Simulation summary

- TaS2 (tantalum sulfide), sheet, two stacked monolayers, same orientation, sulfur above deeper-lying sulfur: r²SCAN+D3(BJ) density of states within about 0.2 eV of the Fermi level 0.516 states/eV per atom, binding energy of the two layers 0.436 J/m²
- NbS2 (niobium sulfide), sheet, bilayer, one layer rotated by 180°, S directly above Nb: PBE+D3(BJ) density of states within about 0.2 eV of the Fermi level 0.851 states/eV per atom, binding energy of the two layers 0.509 J/m²